Relaxed structures from a DFT study of the aqueous cleavage of the Ti-N bond of Ti(OH)3-NHTi(OH)3 (a cluster model of the oxidised surface of a nitride of Ti) by acid hydrolysis with H3O⁺; 3 further explicit waters, hydrolysis

They can include metastable forms and fragments. Learned potentials proposed many of the starting structures.

The products' complex (16 H, 1 N, 10 O and 2 Ti atoms, charge +1, singlet), relaxed in B3LYP-D4 in a continuum of water:
29
pbc="F F F"
O 0.405 3.435 0.576
Ti -0.22 2.024 0.02
O 0.248 0.725 1.614
O 1.096 1.289 -1.108
N -1.356 2.897 -1.637
Ti 1.142 -2.647 0.302
O -0.673 -2.387 -0.071
O 1.415 -1.295 -1.401
O 2.066 -3.86 -0.721
O 0.951 -3.706 1.766
O 1.983 -1.194 1.17
O -1.512 0.088 -0.748
O -2.139 2.238 1.089
H 1.938 1.75 -1.244
H 0.479 1.144 2.458
H 1.279 -0.304 -1.283
H -0.74 3.375 -2.3
H -2.568 1.428 1.412
H 0.936 -1.54 -2.207
H -1.869 2.185 -2.164
H -1.315 -2.861 0.48
H 0.527 -3.52 2.618
H -2.041 3.587 -1.317
H 2.371 -1.384 2.038
H -1.212 -0.819 -0.474
H -2.466 0.107 -0.583
H 0.936 0.005 1.446
H 2.484 -3.625 -1.564
H -2.144 2.863 1.832

The reactants' complex (16 H, 1 N, 10 O and 2 Ti atoms, charge +1, singlet), relaxed in B3LYP-D4 in a continuum of water:
29
pbc="F F F"
O -1.957 0.297 1.377
Ti -1.707 -1.111 0.225
O -3.105 -2.125 -0.357
O -0.937 -2.279 1.42
N 0.009 -1.049 -0.91
Ti 1.244 0.724 -1.124
O 2.372 2.553 -0.728
O -0.239 1.639 -1.904
O 2.195 0.283 -2.386
O 0.306 1.786 0.962
O 2.409 -0.108 0.452
O 1.244 -1.056 2.6
O -2.37 0.237 -1.344
H -2.779 0.81 1.44
H -3.264 -3.004 0.024
H 0.922 -0.353 3.185
H 0.631 -1.809 -0.621
H 1.905 3.219 -0.197
H -0.207 1.817 -2.857
H -0.258 -1.264 -1.878
H 2.731 3.018 -1.501
H -0.54 1.336 1.192
H 0.875 1.655 1.736
H 3.09 -0.75 0.2
H 1.971 -0.454 1.293
H -0.657 -3.187 1.218
H 0.432 -1.5 2.258
H -1.625 0.861 -1.62
H -2.691 -0.187 -2.156
